Calculated properties

| Formula | Case | Theory | Remark | Internuclear distance of the aluminum-chlorine bond [Å] | Shortest Al–O_surf bond distance [Å] | Longest Al–O bond length to the surface [Å] | Height relative to the topmost heavy atom of the surface before adsorption [Å] |
|---|---|---|---|---|---|---|---|
| a-InGaZnO4 with OH coverage of 6.9 nm⁻² | Al atom (in AlCl; bonded to Cl, and to 3 O of the surface) of the adsorbed product of the step O-H* + O-AlCl2* → (O)2AlCl* + HCl (earlier: AlCl3 monomer binds at O-H and loses Cl as HCl), coverage 0.86 per nm² | r²SCAN+rVV10 | one small patch, and a learned potential made the glass; the surface is metastable, as it has a lower form; the product may have lower forms | 2.16 | 1.73 | 1.80 | -0.1 |